Computed values

monoclinic HfO₂ (space group P2₁/c), point defect N_{O}, charge 0, spin 1/2, on the O site with 3 Hf at a mean 2.08 Å, about C1 symmetry, nucleus: Hf with 6 O at 2.03 to 2.25 Å and 1 N at 2.18 Å, 2.18 Å from the atom with the most spin by PBEsol on HSE06 geometries (remark: this charge is never the stable one; the isotropic part lacks core polarization) => isotropic component of the ¹⁷⁷Hf hyperfine tensor -16.1 MHz, axial hyperfine constant b of hafnium-177 with A∥ = a + 2b -0.47 MHz